[r2SCAN meta-GGA] CoPtGe2 (P21/m): C46 = -16.8 GPa
[r2SCAN meta-GGA] Sr₂TiSnO₆ (Fm-3m): C11 = 330 GPa, C12 = 101 GPa, C44 = 103 GPa
[r2SCAN meta-GGA] Ti4NbIr3 (Pmmm): C11 = 248 GPa, C12 = 183 GPa, C13 = 165 GPa, C22 = 327 GPa, C23 = 165 GPa, C33 = 320 GPa
[r2SCAN meta-GGA] Y₃Ir₂Ga (P4/mmm): C11 = 133 GPa, C12 = 120 GPa, C13 = 82.1 GPa, C33 = 126 GPa, C44 = 52.7 GPa, C66 = 56.0 GPa